Calculated properties

YZr8 (#191), lattice fixed to that of ScZr8 by HSE06 → calculated band gap E_g 0.00 eV